## α-cristobalite SiO2(101) with 4.9 single silanols per nm², etch step (*O)3Si(CH3) + HCl(g) → (*O)2SiCl(CH3) + *OH (HCl breaking the Si-O back bond), 1.63 nm² cell
HSE06-D3(BJ)//r2SCAN+rVV10 results
remark: not checked against measurements
adsorption energy E_ads before reaction (negative = exothermic): -0.47 eV
relative energy of the product (separated reactants = 0): 0.16 eV
energy change on forming the product from the separated reactants at the most favourable site identified: 0.07 eV

## H-terminated Si(111) (one H per surface Si atom), etch step (*Si)GeHF2 + HCl(g) → *SiH + GeHClF2(g) (HCl breaking the last Ge-Si back bond), 1.15 nm² cell
rev-vdW-DF2//r2SCAN+rVV10 results
remark: not checked against measurements
adsorption energy E_ads before reaction (negative = exothermic): -0.27 eV
overall reaction energy (isolated reactants to isolated products): -0.08 eV
final-state energy relative to the separated reactants (products still adsorbed): -0.27 eV
energy required to desorb the volatile reaction product: 0.19 eV

## H-covered Si0.5Ge0.5(001)-2×1, strained to the lattice of Si (−2.0%), reaction Si3H8(g) + H* → SiH3* + Si2H6(g) (exchange with a surface group; the molecule's Si atom gives one of its own H atoms to the leaving group, and takes the surface's) at a surface Si atom, 2.36 nm² cell
ωB97M-V//r2SCAN+rVV10 results
remark: not checked against measurements; one random arrangement of the alloy
E_ads before reaction (negative = bound): -0.62 eV
reaction energy ΔE, separated reactants → separated products: -0.27 eV
reaction energy excluding product desorption (separated reactants to adsorbed products): -0.55 eV
E_des (product): 0.28 eV

## β-Si3N4(0001) slab capped with 6.0 NH2/nm² and 6.0 NH/nm², etch step (*N)2(*NH)Si(OH) + HF(g) → (*N)2(*NH)SiF + H2O(g) (HF replacing OH), 1.50 nm² cell
rev-vdW-DF2//r2SCAN+rVV10 results
remark: not checked against measurements
adsorption energy E_ads before reaction (negative = exothermic): -0.69 eV
overall reaction energy (isolated reactants to isolated products): -0.23 eV
final-state energy relative to the separated reactants (products still adsorbed): -0.68 eV
energy required to desorb the volatile reaction product: 0.46 eV

## Ge(110) surface covered with adsorbed chlorine, reaction H(g) + Cl* → HCl(g) (abstraction by a radical) at a surface Ge atom, 1.36 nm² cell
HSE06-D3(BJ)//r2SCAN+rVV10 with a CCSD(T) cluster correction results
remark: not checked against measurements; includes the strain of a crowded layer
E_ads before reaction (negative = bound): 0.02 eV